{"compound": "SrGaBi", "space_group": "Pnma", "method": "MACE-MPA-0 (machine-learned potential)", "bulk modulus [GPa]": 32}
{"compound": "Zn3PBrI2", "space_group": "Pm", "system": "Ge substituting for P, 1 in 4", "method": "MS0", "net spin moment of the cell [μB]": 0.989, "largest spin moment on one atom [μB]": 0.206}
{"compound": "BaMgGaSn2", "space_group": "I-4m2", "system": "(100) surface, 9.4 Å thick film", "method": "PBEsol", "work function [eV]": 3.28}
{"compound": "Ga3B2NP4", "space_group": "R3m", "method": "MACE-MPA-0 (machine-learned potential)", "remark": "without LO-TO splitting", "top optical phonon [cm-1]": 520}
{"compound": "Cu4GaP10", "space_group": "R3m", "system": "neutral P vacancy (site 4 of 4), 30 atoms/cell", "method": "HSE06", "density of states within about 0.4 eV of the Fermi level [states/eV per atom]": 0.202}
{"compound": "Sb2Te2Se", "space_group": "Cm", "method": "r2SCAN+D3(BJ)", "density [g/cm³]": 6.189, "mean distance to the nearest neighbour [Å]": 2.931, "lattice constant a [Å]": 20.57, "lattice constant b [Å]": 4.196, "lattice constant c [Å]": 7.235, "β of the conventional cell [°]": 96.70}
{"compound": "In3GaAl4N8", "space_group": "Cm", "system": "neutral N vacancy (site 8 of 8), 32 atoms/cell", "method": "r2SCAN", "mean outward shift of the defect site's first shell of neighbours [Å]": -0.010, "largest shift of a host atom [Å]": 0.371}
{"compound": "Nb5S4", "space_group": "I4/m", "system": "P atom occupying a S lattice site, 1 out of 12", "method": "GFN1-xTB (tight binding)", "density of states within about 0.4 eV of the Fermi level [states/eV per atom]": 1.312}
{"compound": "YMoN3", "space_group": "P2_1/m", "system": "(110) surface, 11.9 Å thick film", "method": "r2SCAN+rVV10", "ionization energy [eV]": 5.67}
{"compound": "InGeI3", "space_group": "Cmcm", "system": "(110) surface, 4.1 Å film", "method": "vdW-DF3-opt1", "remark": "doubtful: it includes the strain energy of another functional's geometry", "surface energy [J/m2]": 0.34}
{"compound": "CrCoAl5", "space_group": "P4/mmm", "method": "WC", "density of states within about 0.4 eV of the Fermi level [states/eV per atom]": 0.472, "spin polarisation near the Fermi level [%]": 11.93, "largest spin moment on one atom [μB]": 2.251}
{"compound": "La3ScO6", "space_group": "Amm2", "method": "r2SCAN+D3(BJ)-ATM", "calculated widest gap near the Fermi level [eV]": 4.092, "calculated gap between filled and empty levels [eV]": 4.092}